formula; case; method; remark; result
bare W(110); "surface W atom (bonded to 10 W, and to 2 C of the adsorbate; 0.2 Å above the adsorbate-free surface's top heavy atom; one of 2 alike) beside intact adsorbed tricarbonyl(2,3-dimethylbutadiene)ruthenium, coverage 0.88 per nm²"; RPBE ΔSCF on r2SCAN+rVV10 geometries; "its lab check passed, but had no case like this; at best metastable, as a reacted form is lower"; "core-level W 4f7/2 binding energy (from the Fermi level, calibrated to one measured line) 31.49 eV; core-level W 4f7/2 binding-energy shift (relative to the substrate's own line) 0.09 eV"
amorphous HfO2 between W(110) electrodes; "W atom (bonded to 1 O at 2.12 Å and 10 W at 2.61 to 3.29 Å; in the electrode's outer plane) in a stack"; LAK ΔSCF on r2SCAN geometries; "atoms' shifts narrowly missed their lab check; one small model of the interface; the stack has a lower, rebuilt form"; "core-level W 4f7/2 binding energy (from the Fermi level, calibrated to one measured line) 31.30 eV; core-level W 4f binding-energy shift (relative to the mean line inside the electrode) 0.14 eV"
a-Al₂O₃ between two W(110) contacts (6.2 extra O/nm²); "W atom (bonded to 2 O at 2.03 to 2.17 Å and 8 W at 2.62 to 3.20 Å; 4.6 Å from the defect's centre; in the electrode's outer plane) at Cl on O's site (1.8 Å into the amorphous Al2O3 from the electrode's outer plane) in a stack"; PBEsol ΔSCF on r2SCAN geometries; "atoms' shifts narrowly missed their lab check; one small model of the interface; the stack has a lower, rebuilt form; includes a wider rearrangement of the stack; atoms move off their sites"; "core-level W 4f7/2 binding energy (from the Fermi level, calibrated to one measured line) 31.19 eV; core-level W 4f binding-energy shift (relative to the mean line inside the electrode without the defect) 0.03 eV; initial-state part of the W 4f shift (relative to the mean line inside the electrode without the defect) 0.09 eV; final-state (screening) part of the W 4f shift (relative to the mean line inside the electrode without the defect) -0.06 eV"
bare Mo(110); W atom (bonded to 6 C, and to Mo of the surface) of intact adsorbed W(CO)6, coverage 0.89 per nm²; PBEsol ΔSCF on r2SCAN+rVV10 geometries; "its lab check passed, but had no case like this; partly dissociated, with a bond stretched by over 18%; its calibration, in a metal, may not carry over; less sure for a transition metal in a compound"; core-level W 4f7/2 binding energy (from the Fermi level, calibrated to one measured line) 31.44 eV
gaseous bis(cyclopentadienyl)dihydridotungsten (WCp2H2); W atom (bonded to 2 H and 10 C), one molecule in free space; r2SCAN ΔSCF on r2SCAN+rVV10 geometries; "its lab check passed, but lacked some of these elements; its calibration, in a metal, may not carry over; less sure for a transition metal in a compound"; core-level W 4f7/2 binding energy (from the vacuum level, calibrated to one measured line) 37.09 eV
non-crystalline Al₂O₃ carrying 7.2 OH per nm² of surface; W atom (bonded to O and 4 Cl, and to O of the surface) of intact adsorbed WOCl4, θ = 0.90 nm⁻²; PBEsol ΔSCF on r2SCAN+rVV10 geometries; "its lab check passed, but had no case like this; one small patch, and a learned potential made the glass; the surface is metastable, as it has a lower form; its calibration, in a metal, may not carry over; a bond of the surface opens; less sure, as electrons probably drifted into a level that the hole pulls down; functionals disagree widely; less sure for a transition metal in a compound"; core-level W 4f7/2 binding energy (from the vacuum level of the adsorbate-free surface, calibrated to one measured line) 40.43 eV
SiO₂(101) (α-cristobalite, single SiOH: 4.9 nm⁻²); "W atom (in C8H19N2OW; bonded to 2 N and O, and to O of the surface) of the adsorbed product of the step O-W(NtBu)2(NMe2)* + H2O → O-W(NtBu)2(OH)* + HNMe2 (earlier: W(NtBu)2(NMe2)2 binds at O-H and loses NMe2 as HNMe2), θ = 0.61 nm⁻²"; HSE06 ΔSCF on r2SCAN+rVV10 geometries; "its lab check passed, but had no case like this; its calibration, in a metal, may not carry over; the product may have lower forms; less sure for a transition metal in a compound"; core-level W 4f7/2 binding energy (from the vacuum level of the adsorbate-free surface, calibrated to one measured line) 39.82 eV
clean Ir(111); "W atom (in Cl5W; bonded to 5 Cl, and to 3 Ir of the surface) of reacted WCl6 (split into Cl5W (on Ir) and Cl (on Ir)), θ = 0.98 nm⁻²"; PBEsol ΔSCF on r2SCAN+rVV10 geometries; "its lab check passed, but had no case like this; its calibration, in a metal, may not carry over; other products may be lower; less sure for a transition metal in a compound"; core-level W 4f7/2 binding energy (from the Fermi level, calibrated to one measured line) 32.39 eV
a-Al₂O₃ on monolayer WSe₂; mean line of the regular W atoms inside the monolayer WSe2 in a stack; HSE06 ΔSCF on HSE06+D3(BJ) geometries; one small model of the interface; core-level W 4f7/2 binding energy (from the valence band maximum of monolayer WSe2, calibrated to one measured line) 31.75 eV
clean Ru(0001); "W atom (in C4O4W; bonded to 4 C, and to 4 Ru of the surface) of the adsorbed product of the step W(CO)5* → W(CO)4* + CO* (earlier: W(CO)6 dissociates at its bond to CO), θ = 0.99 nm⁻²"; RPBE ΔSCF on r2SCAN+rVV10 geometries; "its lab check passed, but had no case like this; its calibration, in a metal, may not carry over; the product may have lower forms; less sure for a transition metal in a compound"; core-level W 4f7/2 binding energy (from the Fermi level, calibrated to one measured line) 30.95 eV
bare TiN(100); W atom (bonded to 6 F, and to N of the surface) of intact adsorbed WF6, coverage 0.86 per nm²; r2SCAN ΔSCF on r2SCAN+rVV10 geometries; "its lab check passed, but had no case like this; its calibration, in a metal, may not carry over; less sure for a transition metal in a compound"; core-level W 4f7/2 binding energy (from the Fermi level, calibrated to one measured line) 33.74 eV
amorphous SiO2 between W(110) electrodes with 1.8 more O per nm²; "W atom (bonded to 10 W at 2.59 to 3.21 Å; in the electrode's outer plane) in a stack"; PBEsol ΔSCF on r2SCAN geometries; "atoms' shifts narrowly missed their lab check; one small model of the interface; the stack has a lower, rebuilt form"; "core-level W 4f7/2 binding energy (from the Fermi level, calibrated to one measured line) 30.74 eV; core-level W 4f binding-energy shift (relative to the mean line inside the electrode) -0.41 eV; initial-state part of the W 4f shift (relative to the mean line inside the electrode) -0.25 eV; final-state (screening) part of the W 4f shift (relative to the mean line inside the electrode) -0.16 eV"
orthorhombic Hf₀.₅Zr₀.₅O₂ capacitor with W(001) electrodes; "W atom (bonded to 1 O at 2.00 Å and 9 W at 2.65 to 3.32 Å; in the electrode's outer plane that the polarization points away from) in a stack"; r2SCAN ΔSCF; "atoms' shifts narrowly missed their lab check; one small model of the interface"; "core-level W 4f7/2 binding energy (from the Fermi level, calibrated to one measured line) 30.92 eV; core-level W 4f binding-energy shift (relative to the mean line inside the electrode) -0.04 eV"